[DFT (PBEsol)] Li6MgF8 [Fm-3m], -1% biaxial strain in the (110) plane (remark: doubtful): directionally averaged hole effective mass (harmonic mean) = 2.696 m_0
[DFT (PBEsol)] ordered MoS0.5Se1.5, 2D form, in-plane ε_xx = ε_yy = -1.5%: directionally averaged hole effective mass (harmonic mean) = 0.702 m_0, E_strain = 7.058 meV per atom, mean normal membrane stress (tension positive) = -2.405 N/m
[DFT (PBE)] CaSnPbCl6 [P312], +1.2% biaxial strain in the (0001) plane: directionally averaged hole effective mass (harmonic mean) = 0.854 m_0
[DFT (PBEsol)] Be2Cd2Se3Te [P3m1]: directionally averaged hole effective mass (harmonic mean) = 0.308 m_0, G_VRH = 22.07 GPa, VRH Young's modulus = 58.62 GPa, elastic constant C11 = 80.93 GPa, elastic constant C12 = 38.85 GPa
[DFT (r2SCAN)] KScO2 [I41/amd] (remark: doubtful): directionally averaged hole effective mass (harmonic mean) = 2.096 m_0
[DFT (PBE)] SnSSe, 2D form, in-plane ε_xx = ε_yy = +3%: directionally averaged hole effective mass (harmonic mean) = 0.600 m_0, E_strain = 16.75 meV per atom, mean normal membrane stress (tension positive) = 2.047 N/m
[DFT (PBEsol)] ZnAl2ZrN4 [Pm], at 9 gigapascals (remark: doubtful): directionally averaged hole effective mass (harmonic mean) = 1.950 m_0
[DFT-LDA] fluoroperovskite CsCaF3 (remark: doubtful): directionally averaged hole effective mass (harmonic mean) = 3.568 m_0
[DFT (PBE)] WSeS, 2D form: directionally averaged hole effective mass (harmonic mean) = 0.442 m_0
[GLLB-SC] ZrSi2O6 [C222], using the GeSi2O6 cell parameters: directionally averaged hole effective mass (harmonic mean) = 2.363 m_0
[DFT (PBE)] SrCaSn2O6 [P4/mmm] (remark: doubtful): directionally averaged hole effective mass (harmonic mean) = 1.036 m_0
[optB88-vdW] ordered WSe1.5Te0.5 [P3m1], (0001) plane strained biaxially by +1%: directionally averaged hole effective mass (harmonic mean) = 0.962 m_0, E_strain = 2.666 meV per atom, average in-plane stress (tensile positive) = 1.860 GPa
[DFT (PBEsol)] InGaAlN3 [Cc] (remark: doubtful): directionally averaged hole effective mass (harmonic mean) = 0.418 m_0
[DFT-LDA] MoS2, sheet: directionally averaged hole effective mass (harmonic mean) = 0.570 m_0
[DFT (PBE)] ordered Hg0.2Zn0.8S [R3m], [0001]–[11-20] shear strain: +1.2% (remark: doubtful): directionally averaged hole effective mass (harmonic mean) = 0.460 m_0, E_strain = 0.196 meV per atom, shear stress τ = 0.243 GPa
[DFT-LDA] ordered AlP0.5As0.5 [P3m1], uniaxial strain ∥ [0001]: +1%: directionally averaged hole effective mass (harmonic mean) = 0.343 m_0, E_strain = 0.927 meV per atom, σ_uniaxial (tensile > 0) = 1.407 GPa